DFT results

When an O atom (bonded to 2 In and 2 Zn at 1.96 to 2.18 Å) in non-crystalline In-Zn oxide of metal composition In:Zn = 1:3 (defect-free, melt-quenched sample 4) is calculated with r²SCAN (remark: such values missed their lab check; a learned potential made the glass), the electric quadrupole coupling constant C_Q of the O-17 nucleus is -2.91 MHz and the η_Q is 0.83.
When a stack of Al2O3 on Al0.25Ga0.75N(0001) (interface 2, the N face, (000-1), of Al0.25Ga0.75N against Al2O3) is calculated with TASK (remark: one small model of the interface; the same calculation in HSE06 missed its lab check), the VBM difference, Al0.25Ga0.75N minus amorphous Al2O3 is 0.84 eV and the conduction-band discontinuity ΔE_c, amorphous Al2O3 minus Al0.25Ga0.75N is 1.61 eV.
We ran PBEsol on r2SCAN+rVV10 geometries on a ferroelectric Pca2_1 Hf0.5Zr0.5O2(001) film sandwiched between Mo(110) electrodes under short-circuit conditions (8 cation planes thick, ordered alloy, bcc Mo strained to fit the film, abrupt single-domain model, polarization counted from cubic fluorite, polarized from bottom to top, with one O moved from the film's outermost layer into the electrode at the bottom interface, one per 79 Å², neutral cell) (remark: not checked against measurements; the moved atom left the layer that it was put in; an unfinished lab check has two electrodes in the wrong order) and found that its total-energy change for uptake of that oxygen atom by the electrode is 2.22 eV.
When the cyclic adsorbate cyclo[CH(O)CH2CH2CHCHCH] on a Ru(10-11) slab is calculated with RPBE//rev-vdW-DF2 (remark: the same calculation in rev-vdW-DF2 missed its lab check), the energy of formation from H2O(g), CH4(g) and H2(g) is 6.79 eV.
When the O_Ni substitutional defect 0.7 Å beneath the Ni-terminated (100) surface of δ-Ni2Si (shortest axis b, longest axis c, oxygen relaxes out of the lattice site) is calculated with BEEF-vdW on rescaled rev-vdW-DF2 geometries (remark: the same calculation in rev-vdW-DF2 missed its lab check on pure metals; the clean slab may be magnetic), the formation energy of substitutional O from gaseous H2O, yielding H2 gas and ferromagnetic bulk Ni is 0.70 eV.
We ran harmonic transition-state theory on r2SCAN+rVV10//rev-vdW-DF2 on Ti(NH3)F4* dissociation into TiF4* and NH3* on the N/Ti-terminated TiN(100) surface (remark: the same calculation in rev-vdW-DF2 missed its lab check on barriers; a lower minimum than the products' lies just after the saddle) and found that its lg(k_rev/s⁻¹) at 300 °C, site-normalised, unit coverages is 4.2.
When the electron-attachment-induced cleavage of vapor-phase CH2FO into neutral HCOF and the atomic hydrogen anion (parent molecule: fluoromethoxy radical) is calculated with PBE0-D3(BJ)//ωB97X-D3(BJ) (remark: not checked against measurements), the thermodynamic threshold (T = 0 K) is -0.03 eV.
We ran ωB97M-V//ωB97X-D3(BJ) on dissociative electron capture by gaseous GeFBr to give GeBr⁻ and atomic fluorine (remark: not checked against measurements) and found that its thermodynamic threshold (T = 0 K) is 4.06 eV.
We ran r2SCAN+rVV10 on rutile-type TiO2 with 2 substitutional Ga on the Ti sublattice and 1 vacancy on the O sublattice per 12-formula-unit cell (lowest arrangement found, stress-free, space group Pmm2, the ideal rutile cell's axes a ≤ b) (remark: this method missed its lab check; the cell is polar, so this may be a frozen ferroelectric's response; undoped rutile TiO2 comes out much too soft) and found that its soft-mode frequency along the a axis is 64 cm-1, its soft-mode frequency (E ∥ b) is 64 cm-1, its polar soft-mode frequency ω_SM along c is 52 cm-1, its soft-mode share of the a-axis lattice permittivity is 0.37, its b-axis soft-mode contribution normalized to the b-axis ionic dielectric constant is 0.37 and its c-axis soft-mode contribution normalized to the c-axis ionic dielectric constant is 0.65.
We ran PBEsol on HSE06 geometries on C(N)–C(N) in beta-Si3N4 (charge -1, spin 1/2, on the N site with 3 Si at a mean 1.73 Å and the N site with 3 Si at a mean 1.73 Å, about C3h symmetry, nucleus: N with 3 Si at 1.74 Å, 3.0 Å from the atom with the most spin, mean of 2 alike) (remark: this charge is never the stable one) and found that its ¹⁴N isotropic hyperfine coupling constant is 3.10 MHz, its axial part b of the ¹⁴N hyperfine interaction (A∥ = a_iso + 2b) is 1.55 MHz, its e²Qq/h (¹⁴N) is -2.10 MHz and its local spin population from Voronoi analysis is 0.031 electrons.
When the gas-phase reaction Al(dmap)(CH3)2 → Al(CH3N(CH2)CH2CH(CH3)O)(CH3) + CH4 (dmap: 1-dimethylamino-2-propoxide) is calculated with transition-state theory on ωB97M-V//PBE0-D3(BJ) with Lindemann falloff (remark: this method missed its lab check on main-group rates), the log10 k (s⁻¹) at 300 °C in 100 Pa N2 is -9.7.
When gaseous AlMeBr2 (name: dibromo(methyl)aluminium) is calculated with ωB97X-D3(BJ), the Hirshfeld charge of the aluminum atom is 0.51 e, the sum of Hirshfeld atomic charges over the CH3 ligand is -0.14 e and the partial charge per Br atom (Hirshfeld) is -0.18 e.